Relaxed structures from a DFT study of these cases:
- a Si vacancy with added 3 H near the interface of pseudomorphic Si0.75Ge0.25 on Si(001)
- a Si vacancy near the interface of pseudomorphic Si0.75Ge0.25 on Si(001)

They can include metastable forms and reference structures, such as a clean host or a free molecule. Learned potentials proposed many of the starting structures, and made any amorphous part.

A periodic cell (Ge30H3Si209, net moment 1 μB), relaxed in r2SCAN:
242
Lattice="12.174 0 0 0 12.174 0 0 0 32.9198" pbc="T T T"
Si 7.916 0.6 0.694
Si 11.565 1.854 0.699
Si 3.039 3.033 0.716
Si 6.681 4.288 0.696
Ge 10.345 5.476 0.72
Si 1.831 6.686 0.714
Si 5.471 7.927 0.713
Ge 9.123 9.136 0.719
Ge 0.63 10.309 0.696
Si 4.27 11.566 0.72
Ge 0.014 0.025 2.092
Si 3.659 1.216 2.085
Ge 7.31 2.444 2.087
Si 10.968 3.634 2.11
Si 2.407 4.851 2.066
Si 6.105 6.109 2.061
Si 9.751 7.31 2.123
Si 1.23 8.481 2.112
Si 4.858 9.739 2.092
Si 8.474 10.979 2.092
Ge 4.248 5.497 3.442
Si 7.911 6.71 3.441
Si 1.863 0.61 3.47
Si 5.469 1.798 3.464
Si 9.162 3.03 3.48
Si 0.602 4.275 3.463
Si 11.58 7.895 3.479
Si 3.04 9.136 3.469
Si 6.671 10.353 3.465
Ge 10.307 11.568 3.499
Si 6.087 0.003 4.841
Si 3.611 7.318 4.842
Si 7.295 8.517 4.793
Si 10.972 9.71 4.831
Si 2.464 10.973 4.827
Si 9.719 1.244 4.894
Ge 1.209 2.434 4.87
Ge 4.868 3.626 4.878
Ge 8.531 4.878 4.855
Si 0.003 6.077 4.858
Si 7.887 0.639 6.223
Si 1.82 6.683 6.225
Ge 5.478 7.883 6.204
Ge 9.134 9.08 6.204
Ge 0.618 10.367 6.223
Si 4.26 11.614 6.201
Si 11.533 1.826 6.269
Si 3.029 3.049 6.282
Si 6.705 4.253 6.262
Si 10.38 5.465 6.252
Si 12.169 0.027 7.639
Si 3.653 1.224 7.617
Si 7.301 2.438 7.618
Si 10.956 3.65 7.636
Si 2.426 4.877 7.621
Si 6.078 6.053 7.623
Si 9.72 7.249 7.619
Si 1.205 8.498 7.582
Ge 4.878 9.783 7.596
Ge 8.535 10.974 7.613
Si 1.828 0.63 8.984
Si 5.473 1.852 8.976
Si 9.124 3.029 8.992
Si 0.61 4.266 8.998
Si 4.258 5.445 8.984
Si 7.901 6.648 8.973
Ge 11.552 7.915 9
Ge 3.002 9.143 8.996
Si 6.705 10.351 8.995
Si 10.372 11.573 9.019
Si 8.484 4.841 10.35
Ge 6.108 0.02 10.367
Si 9.727 1.21 10.362
Si 1.249 2.452 10.353
Si 4.863 3.644 10.373
Si 0.021 6.075 10.381
Ge 3.653 7.268 10.401
Ge 7.308 8.502 10.373
Si 10.947 9.76 10.407
Si 2.369 10.986 10.365
Ge 11.586 1.796 11.737
Si 3.042 3.055 11.75
Si 6.684 4.252 11.743
Ge 10.315 5.506 11.731
Si 7.942 0.619 11.772
Si 1.804 6.673 11.787
Si 5.489 7.873 11.787
Si 9.13 9.157 11.773
Si 0.601 10.342 11.763
Ge 4.209 11.58 11.751
Si 3.606 1.242 13.138
Si 7.309 2.44 13.109
Si 2.444 4.862 13.139
Si 6.089 6.059 13.144
Si 9.689 7.334 13.134
Si 1.231 8.523 13.119
Si 8.52 10.969 13.145
Ge 10.951 3.655 13.168
Ge 4.858 9.714 13.168
Si 0.004 12.136 13.154
Si 1.823 0.577 14.508
Ge 5.469 1.826 14.518
Si 9.081 3.052 14.511
Si 0.644 4.256 14.511
Si 4.261 5.473 14.514
Si 7.894 6.699 14.516
Ge 11.546 7.943 14.501
Si 6.706 10.364 14.527
Si 10.347 11.555 14.507
Si 3.006 9.103 14.551
Ge 9.713 1.216 15.903
Ge 1.224 2.418 15.909
Si 4.864 3.677 15.911
Si 8.49 4.86 15.87
Ge 0.008 6.067 15.914
Si 3.647 7.284 15.897
Si 7.274 8.531 15.872
Si 10.932 9.768 15.909
Si 2.419 10.946 15.895
Si 6.073 12.15 15.917
Si 10.301 5.426 17.239
Si 9.084 9.15 17.228
Si 7.873 0.595 17.297
Si 11.553 1.828 17.305
Si 3.071 3.048 17.291
Si 6.688 4.272 17.268
Si 1.849 6.686 17.301
Si 5.465 7.917 17.262
Si 0.587 10.361 17.271
Si 4.241 11.549 17.27
Si 9.636 7.271 18.506
Si 3.66 1.21 18.639
Si 7.293 2.444 18.637
Si 6.081 6.095 18.636
Si 1.303 8.557 18.575
Si 4.863 9.735 18.643
Si 8.512 10.952 18.647
Si 12.171 0.004 18.653
Si 10.944 3.653 18.654
Si 2.444 4.859 18.659
H 10.863 7.667 19.229
Si 1.838 0.59 20.004
Si 5.478 1.826 20.008
Si 9.113 3.063 20.007
Si 0.626 4.208 20.008
Si 4.268 5.476 20.011
Si 7.906 6.711 19.998
Si 3.042 9.124 20.022
Si 6.69 10.351 20.006
Si 10.326 11.62 20.007
H 12.002 7.105 20.543
H 11.406 8.815 20.547
Si 6.092 0.005 21.37
Si 9.725 1.254 21.373
Si 1.232 2.401 21.372
Si 4.877 3.652 21.372
Si 8.523 4.89 21.362
Si 0.084 5.966 21.449
Si 3.662 7.296 21.376
Si 7.311 8.534 21.367
Si 10.942 9.888 21.45
Si 2.444 10.954 21.377
Si 7.914 0.613 22.736
Si 11.568 1.83 22.734
Si 3.051 3.043 22.734
Si 6.704 4.267 22.73
Si 10.351 5.478 22.735
Si 5.489 7.916 22.73
Si 9.128 9.142 22.742
Si 4.269 11.569 22.733
Si 1.87 6.679 22.776
Si 0.631 10.387 22.773
Si 0.011 0.027 24.125
Si 3.659 1.22 24.097
Si 7.309 2.44 24.095
Si 10.96 3.654 24.099
Si 2.463 4.857 24.124
Si 6.095 6.09 24.094
Si 9.751 7.311 24.091
Si 1.221 8.525 24.098
Si 4.876 9.741 24.092
Si 8.52 10.965 24.105
Si 1.838 0.629 25.472
Si 5.484 1.83 25.456
Si 9.135 3.041 25.459
Si 0.615 4.265 25.461
Si 4.283 5.475 25.471
Si 7.924 6.697 25.451
Si 11.571 7.917 25.459
Si 3.049 9.136 25.454
Si 6.695 10.352 25.46
Si 10.35 11.571 25.464
Si 6.087 0.003 26.819
Si 9.741 1.221 26.826
Si 1.224 2.448 26.832
Si 4.883 3.65 26.827
Si 8.526 4.869 26.816
Si 0.004 6.091 26.82
Si 3.658 7.308 26.814
Si 7.311 8.522 26.813
Si 10.96 9.743 26.82
Si 2.44 10.963 26.816
Si 7.911 0.61 28.181
Si 11.57 1.832 28.185
Si 3.053 3.053 28.186
Si 6.704 4.259 28.184
Si 10.35 5.476 28.177
Si 1.833 6.702 28.176
Si 5.484 7.913 28.171
Si 9.133 9.133 28.178
Si 0.615 10.352 28.175
Si 4.262 11.57 28.181
Si 0.007 0.002 29.538
Si 3.654 1.223 29.544
Si 7.304 2.432 29.546
Si 10.959 3.656 29.548
Si 2.441 4.879 29.54
Si 6.083 6.086 29.536
Si 9.736 7.302 29.533
Si 1.224 8.527 29.536
Si 4.876 9.738 29.53
Si 8.523 10.96 29.54
Si 1.83 0.611 30.902
Si 5.477 1.829 30.911
Si 9.129 3.04 30.903
Si 0.618 4.267 30.9
Si 4.261 5.484 30.907
Si 7.906 6.698 30.892
Si 11.566 7.909 30.884
Si 3.057 9.127 30.895
Si 6.694 10.351 30.896
Si 10.354 11.573 30.893
Si 8.497 4.868 32.246
Si 7.278 8.516 32.249
Si 10.955 9.736 32.228
Si 2.474 10.961 32.247
Si 9.745 1.218 32.267
Si 1.221 2.439 32.262
Si 4.858 3.655 32.271
Si 0.02 6.099 32.253
Si 3.652 7.307 32.274
Si 6.088 12.172 32.266

A periodic cell (Ge30H3Si209, charge +1), relaxed in r2SCAN:
242
Lattice="12.174 0 0 0 12.174 0 0 0 32.9198" pbc="T T T"
Si 7.914 0.605 0.696
Si 11.562 1.86 0.701
Si 3.038 3.038 0.719
Si 6.681 4.293 0.699
Ge 10.344 5.481 0.722
Si 1.83 6.691 0.717
Si 5.471 7.934 0.714
Ge 9.122 9.142 0.72
Ge 0.628 10.316 0.699
Si 4.269 11.571 0.723
Ge 0.012 0.031 2.094
Si 3.659 1.22 2.087
Ge 7.31 2.449 2.09
Si 10.968 3.639 2.112
Si 2.408 4.855 2.068
Si 6.106 6.114 2.062
Si 9.751 7.315 2.124
Si 1.23 8.486 2.114
Si 4.858 9.744 2.094
Si 8.474 10.983 2.094
Ge 4.251 5.498 3.443
Si 7.913 6.712 3.442
Si 1.865 0.611 3.471
Si 5.471 1.799 3.466
Si 9.164 3.032 3.481
Si 0.605 4.276 3.464
Si 11.582 7.896 3.479
Si 3.042 9.136 3.47
Si 6.673 10.354 3.465
Ge 10.309 11.569 3.5
Si 6.09 0.003 4.842
Si 3.613 7.318 4.843
Si 7.297 8.517 4.794
Si 10.975 9.71 4.831
Si 2.467 10.973 4.827
Si 9.723 1.244 4.895
Ge 1.212 2.434 4.87
Ge 4.872 3.627 4.878
Ge 8.534 4.879 4.856
Si 0.006 6.077 4.858
Si 7.891 0.636 6.222
Si 1.825 6.678 6.225
Ge 5.482 7.879 6.204
Ge 9.138 9.077 6.203
Ge 0.622 10.362 6.223
Si 4.264 11.61 6.2
Si 11.54 1.821 6.269
Si 3.034 3.045 6.282
Si 6.71 4.249 6.262
Si 10.385 5.461 6.251
Si 0.003 0.021 7.639
Si 3.66 1.219 7.617
Si 7.308 2.434 7.618
Si 10.963 3.644 7.635
Si 2.432 4.871 7.622
Si 6.084 6.048 7.623
Si 9.726 7.244 7.616
Si 1.211 8.493 7.581
Ge 4.884 9.778 7.595
Ge 8.542 10.971 7.611
Si 1.838 0.62 8.985
Si 5.481 1.844 8.975
Si 9.133 3.019 8.99
Si 0.618 4.256 8.998
Si 4.265 5.436 8.984
Si 7.909 6.641 8.97
Ge 11.559 7.906 8.998
Ge 3.01 9.135 8.995
Si 6.714 10.344 8.992
Si 10.38 11.565 9.018
Si 8.495 4.832 10.343
Ge 6.121 0.012 10.365
Si 9.737 1.2 10.362
Si 1.257 2.44 10.354
Si 4.871 3.634 10.374
Si 0.031 6.066 10.378
Ge 3.663 7.259 10.399
Ge 7.319 8.495 10.368
Si 10.957 9.751 10.404
Si 2.383 10.975 10.368
Ge 11.595 1.78 11.738
Si 6.698 4.239 11.735
Ge 10.326 5.493 11.726
Si 7.955 0.605 11.773
Si 3.05 3.039 11.751
Si 1.815 6.66 11.784
Si 5.504 7.862 11.78
Si 9.142 9.145 11.769
Si 0.612 10.329 11.761
Ge 4.228 11.566 11.752
Si 3.619 1.225 13.139
Si 7.322 2.428 13.103
Si 2.453 4.848 13.138
Si 6.11 6.046 13.131
Si 9.704 7.321 13.129
Si 1.247 8.511 13.113
Si 8.537 10.953 13.147
Ge 10.961 3.642 13.164
Ge 4.888 9.7 13.169
Si 0.015 12.117 13.158
Si 1.834 0.557 14.509
Ge 5.485 1.812 14.513
Si 9.092 3.037 14.507
Si 0.651 4.241 14.511
Si 4.286 5.454 14.495
Si 7.911 6.686 14.51
Ge 11.561 7.929 14.494
Si 3.029 9.094 14.534
Si 6.737 10.341 14.541
Si 10.361 11.532 14.515
Ge 9.722 1.2 15.898
Ge 1.232 2.4 15.908
Si 4.877 3.663 15.903
Si 8.498 4.846 15.862
Ge 0.022 6.058 15.912
Si 3.693 7.272 15.859
Si 7.325 8.506 15.894
Si 10.959 9.742 15.921
Si 2.443 10.927 15.893
Si 6.096 12.137 15.912
Si 10.307 5.41 17.231
Si 1.908 6.672 17.244
Si 7.891 0.576 17.298
Si 11.562 1.798 17.302
Si 3.081 3.032 17.282
Si 6.696 4.257 17.264
Si 5.491 7.908 17.251
Si 9.141 9.111 17.275
Si 0.619 10.339 17.269
Si 4.264 11.544 17.26
Si 3.673 1.202 18.631
Si 7.296 2.424 18.632
Si 10.921 3.624 18.635
Si 2.46 4.859 18.632
Si 6.057 6.075 18.624
Si 9.624 7.197 18.569
Si 1.383 8.52 18.567
Si 4.915 9.741 18.627
Si 8.538 10.931 18.653
Si 0.013 12.148 18.653
H 10.77 7.421 19.48
H 0.327 8.017 19.476
Si 0.601 4.253 19.946
Si 1.839 0.614 19.991
Si 5.481 1.822 20.006
Si 9.112 3.026 20.008
Si 4.255 5.472 20.008
Si 7.853 6.681 20.002
Si 3.107 9.163 20.002
Si 6.714 10.35 20.009
Si 10.357 11.554 20.011
H 11.339 8.605 20.786
Si 6.094 0.002 21.369
Si 9.733 1.207 21.37
Si 1.22 2.432 21.373
Si 4.874 3.652 21.365
Si 8.492 4.858 21.351
Si 3.678 7.318 21.354
Si 7.303 8.525 21.371
Si 2.443 10.972 21.373
Si 10.928 9.829 21.511
Si 0.084 5.835 21.559
Si 7.908 0.613 22.739
Si 11.557 1.842 22.723
Si 3.043 3.061 22.724
Si 6.686 4.264 22.74
Si 10.286 5.511 22.734
Si 1.854 6.759 22.737
Si 5.482 7.925 22.74
Si 4.264 11.581 22.733
Si 9.086 9.16 22.781
Si 0.63 10.406 22.774
Si 0.008 0.044 24.126
Si 3.651 1.233 24.095
Si 7.3 2.44 24.096
Si 10.961 3.659 24.096
Si 2.433 4.874 24.098
Si 6.089 6.098 24.096
Si 9.728 7.334 24.12
Si 1.209 8.558 24.119
Si 4.866 9.754 24.097
Si 8.494 10.982 24.131
Si 1.831 0.647 25.473
Si 5.473 1.841 25.458
Si 9.118 3.062 25.456
Si 0.603 4.29 25.457
Si 4.263 5.502 25.457
Si 7.904 6.704 25.47
Si 11.56 7.932 25.47
Si 3.046 9.151 25.465
Si 6.673 10.367 25.479
Si 10.343 11.586 25.464
Si 6.07 0.019 26.831
Si 9.741 1.238 26.824
Si 1.219 2.465 26.831
Si 4.862 3.665 26.816
Si 8.515 4.879 26.827
Si 12.169 6.107 26.829
Si 3.651 7.322 26.822
Si 7.3 8.537 26.824
Si 10.953 9.761 26.827
Si 2.432 10.98 26.822
Si 7.904 0.628 28.178
Si 11.564 1.85 28.185
Si 3.045 3.069 28.187
Si 6.686 4.272 28.183
Si 10.341 5.488 28.183
Si 1.827 6.714 28.182
Si 5.477 7.923 28.18
Si 9.126 9.147 28.182
Si 0.609 10.366 28.18
Si 4.25 11.584 28.191
Si 0.003 0.018 29.539
Si 3.646 1.237 29.549
Si 7.293 2.445 29.545
Si 2.436 4.891 29.546
Si 6.077 6.096 29.542
Si 9.732 7.316 29.537
Si 1.219 8.54 29.541
Si 4.869 9.749 29.536
Si 8.519 10.976 29.54
Si 10.954 3.669 29.552
Si 1.823 0.623 30.907
Si 5.471 1.838 30.914
Si 9.121 3.052 30.903
Si 0.614 4.277 30.904
Si 4.256 5.493 30.913
Si 7.902 6.707 30.894
Si 11.563 7.92 30.888
Si 3.052 9.137 30.901
Si 6.69 10.362 30.896
Si 10.35 11.586 30.895
Si 8.495 4.877 32.249
Si 7.276 8.527 32.25
Si 10.952 9.746 32.23
Si 6.085 0.006 32.269
Si 9.74 1.228 32.268
Si 1.217 2.448 32.266
Si 4.856 3.663 32.275
Si 0.018 6.108 32.256
Si 3.65 7.316 32.278
Si 2.47 10.971 32.25

A periodic cell (Ge30H3Si209, charge -1), relaxed in r2SCAN:
242
Lattice="12.174 0 0 0 12.174 0 0 0 32.9198" pbc="T T T"
Si 7.917 0.598 0.693
Si 11.565 1.852 0.699
Si 3.039 3.031 0.716
Si 6.682 4.286 0.695
Ge 10.345 5.474 0.719
Si 1.831 6.683 0.713
Si 5.471 7.924 0.712
Ge 9.123 9.133 0.718
Ge 0.63 10.307 0.695
Si 4.271 11.563 0.72
Ge 0.015 0.024 2.092
Si 3.66 1.214 2.085
Ge 7.311 2.442 2.087
Si 10.969 3.632 2.11
Si 2.408 4.849 2.066
Si 6.107 6.107 2.061
Si 9.752 7.308 2.123
Si 1.231 8.479 2.112
Si 4.859 9.737 2.092
Si 8.475 10.977 2.092
Ge 4.25 5.495 3.443
Si 7.912 6.709 3.442
Si 1.865 0.608 3.471
Si 5.471 1.796 3.466
Si 9.163 3.029 3.481
Si 0.604 4.273 3.464
Si 11.582 7.893 3.48
Si 3.041 9.134 3.47
Si 6.673 10.352 3.465
Ge 10.308 11.566 3.5
Si 6.089 0.001 4.843
Si 3.613 7.317 4.845
Si 7.297 8.516 4.795
Si 10.974 9.708 4.833
Si 2.466 10.972 4.829
Si 9.721 1.242 4.896
Ge 1.211 2.433 4.872
Ge 4.87 3.625 4.88
Ge 8.533 4.877 4.857
Si 0.005 6.076 4.86
Si 7.889 0.638 6.226
Si 1.823 6.682 6.228
Ge 5.481 7.883 6.207
Ge 9.136 9.079 6.207
Ge 0.62 10.365 6.226
Si 4.262 11.612 6.204
Si 11.536 1.824 6.271
Si 3.031 3.047 6.286
Si 6.708 4.252 6.265
Si 10.383 5.464 6.255
Si -0.001 0.026 7.644
Si 3.656 1.222 7.621
Si 7.305 2.437 7.622
Si 10.961 3.649 7.639
Si 2.429 4.876 7.625
Si 6.082 6.053 7.626
Si 9.723 7.248 7.622
Si 1.209 8.497 7.587
Ge 4.88 9.782 7.602
Ge 8.539 10.974 7.617
Si 1.832 0.629 8.99
Si 5.478 1.851 8.981
Si 9.129 3.028 8.995
Si 0.614 4.265 9.004
Si 4.263 5.447 8.987
Si 7.905 6.648 8.977
Ge 11.556 7.913 9.006
Ge 3.005 9.142 9.003
Si 6.71 10.35 9
Si 10.377 11.573 9.026
Ge 6.114 0.02 10.374
Si 9.734 1.211 10.369
Si 1.253 2.452 10.36
Si 4.869 3.646 10.376
Si 8.492 4.84 10.352
Si 0.025 6.074 10.388
Ge 3.657 7.266 10.409
Ge 7.313 8.502 10.379
Si 10.953 9.76 10.414
Si 2.374 10.985 10.373
Ge 11.591 1.797 11.748
Si 6.692 4.251 11.745
Ge 10.32 5.506 11.738
Si 7.95 0.618 11.781
Si 3.049 3.06 11.753
Si 1.808 6.674 11.796
Si 5.495 7.873 11.793
Si 9.136 9.156 11.78
Si 0.607 10.34 11.773
Ge 4.215 11.579 11.759
Si 3.611 1.247 13.139
Si 7.316 2.441 13.115
Si 2.449 4.863 13.148
Si 6.097 6.054 13.147
Si 9.7 7.335 13.144
Si 1.236 8.523 13.132
Ge 10.961 3.659 13.181
Ge 4.862 9.711 13.177
Si 8.531 10.967 13.155
Si 0.012 12.136 13.164
Si 1.836 0.576 14.511
Ge 5.474 1.828 14.523
Si 9.087 3.052 14.52
Si 0.65 4.268 14.529
Si 4.269 5.48 14.517
Si 7.901 6.699 14.521
Ge 11.551 7.941 14.518
Si 6.715 10.362 14.533
Si 10.361 11.544 14.523
Si 3.014 9.104 14.562
Ge 9.722 1.214 15.907
Ge 1.23 2.418 15.912
Si 4.865 3.68 15.914
Si 8.5 4.863 15.88
Ge 0.04 6.081 15.945
Si 3.642 7.277 15.906
Si 7.286 8.53 15.882
Si 10.968 9.771 15.937
Si 2.413 10.947 15.902
Si 6.078 12.149 15.921
Si 10.312 5.435 17.247
Si 9.104 9.142 17.235
Si 7.88 0.591 17.298
Si 11.563 1.816 17.313
Si 3.07 3.059 17.299
Si 6.689 4.274 17.272
Si 1.854 6.773 17.344
Si 5.467 7.922 17.259
Si 0.644 10.293 17.308
Si 4.245 11.544 17.267
Si 9.619 7.263 18.531
Si 3.659 1.208 18.634
Si 7.293 2.441 18.636
Si 2.427 4.887 18.641
Si 6.06 6.093 18.638
Si 8.524 10.947 18.649
Si 0.015 12.146 18.634
Si 10.945 3.649 18.652
Si 1.077 8.481 18.744
Si 4.86 9.733 18.652
H 10.838 7.655 19.269
Si 2.995 9.107 19.941
Si 1.837 0.582 20.001
Si 5.476 1.823 20.004
Si 9.114 3.058 20.005
Si 0.622 4.218 20.003
Si 4.245 5.475 20.009
Si 7.879 6.7 19.998
Si 6.695 10.349 19.995
Si 10.344 11.608 20
H 11.969 7.105 20.558
H 11.39 8.794 20.557
Si 3.643 7.319 21.346
Si 2.448 10.924 21.346
Si 9.728 1.242 21.364
Si 1.229 2.401 21.359
Si 4.869 3.651 21.365
Si 8.514 4.883 21.361
Si 7.299 8.532 21.365
Si 6.09 12.172 21.363
Si 0.056 5.96 21.456
Si 10.923 9.871 21.455
Si 7.911 0.608 22.728
Si 11.567 1.825 22.726
Si 3.045 3.039 22.727
Si 6.696 4.261 22.727
Si 10.338 5.462 22.745
Si 5.47 7.913 22.716
Si 9.111 9.142 22.747
Si 4.258 11.559 22.716
Si 1.862 6.679 22.756
Si 0.629 10.379 22.752
Si 0.011 0.016 24.11
Si 3.655 1.212 24.084
Si 7.305 2.434 24.09
Si 10.95 3.641 24.102
Si 2.457 4.859 24.111
Si 6.087 6.09 24.084
Si 9.742 7.306 24.089
Si 1.216 8.521 24.086
Si 4.869 9.738 24.083
Si 8.508 10.962 24.107
Si 5.478 1.823 25.448
Si 7.915 6.693 25.447
Si 3.043 9.132 25.445
Si 1.834 0.624 25.463
Si 9.128 3.03 25.46
Si 0.611 4.261 25.453
Si 4.277 5.471 25.463
Si 11.567 7.913 25.451
Si 6.684 10.35 25.46
Si 10.348 11.566 25.455
Si 6.08 0 26.818
Si 9.737 1.211 26.825
Si 1.222 2.444 26.824
Si 4.879 3.646 26.819
Si 8.521 4.865 26.811
Si 0.001 6.087 26.813
Si 3.654 7.306 26.807
Si 7.306 8.519 26.81
Si 10.957 9.739 26.813
Si 2.437 10.959 26.81
Si 7.907 0.603 28.179
Si 11.568 1.828 28.179
Si 3.05 3.049 28.18
Si 6.7 4.254 28.179
Si 10.347 5.473 28.171
Si 1.83 6.698 28.17
Si 5.48 7.909 28.168
Si 9.13 9.13 28.173
Si 0.612 10.349 28.17
Si 4.256 11.567 28.179
Si 0.006 0 29.534
Si 3.652 1.221 29.542
Si 7.303 2.428 29.542
Si 10.957 3.653 29.543
Si 2.44 4.876 29.535
Si 6.081 6.082 29.532
Si 9.735 7.299 29.529
Si 1.223 8.524 29.532
Si 4.874 9.734 29.528
Si 8.521 10.954 29.538
Si 1.828 0.609 30.901
Si 5.475 1.826 30.908
Si 9.128 3.038 30.9
Si 0.617 4.264 30.896
Si 4.259 5.481 30.905
Si 7.905 6.695 30.888
Si 11.565 7.907 30.881
Si 3.055 9.124 30.893
Si 6.692 10.346 30.895
Si 10.352 11.571 30.89
Si 8.497 4.865 32.244
Si 7.277 8.513 32.248
Si 10.955 9.733 32.225
Si 2.474 10.959 32.246
Si 9.745 1.216 32.265
Si 1.22 2.437 32.26
Si 4.858 3.653 32.27
Si 0.02 6.097 32.25
Si 3.652 7.304 32.272
Si 6.088 12.169 32.264
